Task: estimate the r2SCAN+SOC result for cubic TiAu₂Al intermetallic [Fm3̄m].
Answer: volume 16.4 Å³ per atom

Q: What does DFT-HSE06 give for the (0 0 1) facet of cubic CmAs [Fm3̄m] (8.7 Å film)?
A: The calculated band gap is 0.00 eV.

Q: What does DFT-HSE06 give for the (112̄0) facet of hexagonal CSSc₂ [P6₃/mmc] (6.8 Å film)?
A: The ionization energy is 4.49 eV.

Task: estimate the DFT (LDA) result for the (010) surface of Y3RhNi [P21/m] (7.9 Å film) (remark: doubtful: it includes the strain energy of another functional's geometry).
Answer: surface energy 1.53 J/m²

Q: What does HISS give for Co substituting for Ni in Sc3Ni2Ga [P4/mmm] (1 in 8)?
A: The density of states within about 0.4 eV of the Fermi level is 0.432 states/eV per atom.

Q: What does DFT-r2SCAN give for the (110) surface of ThAu2In [Fm-3m] (12.5 Å film)?
A: The mean distance to the nearest neighbour is 3.033 Å, the distance between the film's outermost nuclei is 10.46 Å and the shortest distance between two atoms is 2.978 Å.

Q: What does SG4 give for orthorhombic PbSn₂CdTe₄ (lead tin cadmium telluride) [Pmmm]?
A: The volume is 30.2 Å³ per atom.

Q: What does DFT-r2SCAN give for the (100) surface of Al5AsSb4 [Imm2] (4.3 Å film)?
A: The surface energy is 0.55 J/m².

Q: What does optB88-vdW give for neutral boron on the phosphorus site (B(P)) (site 2 of 2) in rhombohedral B₂NP [R3m] (32-atom cell)?
A: The calculated widest gap near the Fermi level is 0.484 eV and the calculated gap between filled and empty levels is 0.000 eV.

Task: estimate the DFT-HSE06 result for a hafnium-for-niobium substitution (Hf(Nb)) in α-NbPd₃ (1 in 9).
Answer: substitution energy -1.76 eV

Task: estimate the SCAN result for rhombohedral Ni₃Zn₃Ga intermetallic [R3̄m].
Answer: density of states within about 0.4 eV of the Fermi level 0.409 states/eV per atom

Task: estimate the BEEF-vdW result for Sb substituting for W (site 1 of 3) in TaW3S5Se3 [P3m1] (1 in 9).
Answer: density of states within about 0.4 eV of the Fermi level 0.276 states/eV per atom

Task: estimate the r2SCAN+D3(BJ)-ATM result for a neutral tin vacancy (V(Sn)) (next to 6 Au) in trigonal AuCuSn₂ intermetallic [P3̄m1] (36-atom cell, from the pure elements) (remark: doubtful).
Answer: formation energy 1.12 eV

Q: What does HSEsol+SOC give for the (010) surface of BaSI [C2/m] (6.4 Å film)?
A: The electron affinity is 2.17 eV.

Q: What does PBEsol+DMFT give for a (101̄0)-oriented film of Rh₂In₂Sn intermetallic (about 8 Å thick (on the ordered crystal's own axes), with Pb for the outermost In)?
A: The largest lasting moment of a d shell in the paramagnet is 0.052 μB, the largest instantaneous moment of a d shell is 1.146 μB and the mass enhancement of the quasiparticles is 1.079.

Task: estimate the TM result for the (1 1 0) facet of monoclinic Pt₄Ag intermetallic [C2/m] (7.8 Å film).
Answer: calculated band gap 0.00 eV